Mn$_{3}$Pd$_{2}$Pt$_{3}$ (#65) by r²SCAN → Mn 3d partial density of states at the Fermi level per eV per Mn atom 0.17, Pd 4d partial density of states at the Fermi level per eV per Pd atom 0.40, Pt 5d partial density of states at the Fermi level per eV per Pt atom 0.53
Mg16Al12Sb (Cm) by r²SCAN → Al 3p partial density of states at the Fermi level per eV per Al atom 0.33, Sb 5s partial density of states at the Fermi level per eV per Sb atom 0.071, Sb 5p partial density of states at the Fermi level per eV per Sb atom 0.39
BiIMnSe$_{2}$ (#12) by r2SCAN+rVV10 → bulk-to-shear modulus ratio 1.70, longitudinal elastic wave velocity (v$_{l}$) 3.23 km/s, v$_{t}$ 1.86 km/s, mean sound speed 2.06 km/s, Debye temperature 204 K, theoretical minimum κ$_{L}$ 0.43 W/(m·K)
BaLa$_{5}$Te$_{6}$ (#12) by r2SCAN+rVV10 → single-crystal elastic constant C44 47.1 GPa, single-crystal elastic constant C55 46.7 GPa, single-crystal elastic constant C66 29.7 GPa, single-crystal elastic constant C15 -24.5 GPa, single-crystal elastic constant C25 25.6 GPa, single-crystal elastic constant C35 0.2 GPa
Co$_{4}$NiRh (#2) by r²SCAN → total magnetic moment per atom 1.51 μ_B/atom
Ag$_{2}$AlHf$_{2}$InPd$_{2}$ (#115) by r²SCAN → real part of the dielectric function at 633 nm -2.6, imaginary part of the dielectric function at 633 nm 14
C$_{6}$H$_{5}$ClN$_{2}$O (#14) by r2SCAN+rVV10 shifted to the HSE06 gap → n$_{∞}$ 1.77, high-frequency relative permittivity 3.12, RI at 589 nm 1.81, optical birefringence (λ → ∞) 0.285, birefringence (λ = 589 nm) 0.314, Abbe number 27
CGeHf$_{2}$ MAX phase by r²SCAN → absorption cross section per unit volume of a small sphere in water from 400 to 700 nm 13 μm²/μm³, absorption cross section per unit volume of a small sphere in water from 700 to 1350 nm 7.0 μm²/μm³
Cl$_{6}$ErSnTl (#149) by r2SCAN+rVV10 → conduction-band effective mass 1.60 mₑ
AsAu$_{2}$Pd$_{8}$ (#123) by r²SCAN → interband ε$_{2}$ at 3 eV 10, interband ε$_{2}$ at 5 eV 5.0
Ba3Lu2O5F2 (I4/mmm) by r²SCAN → electric field gradient V$_{zz}$ at Lu 23.1 ×10²¹ V/m², asymmetry parameter of the electric field gradient at Lu 0.00, Lu NQCC (absolute value) 1952 MHz, position of the highest-frequency peak in the lutetium NQR spectrum 418 MHz, electric field gradient V$_{zz}$ at F 0.35 ×10²¹ V/m², asymmetry parameter of the electric field gradient at F 0.00
AgBaClTe (#129) by r2SCAN+rVV10 → E$_{form}$ -1.71 eV atom⁻¹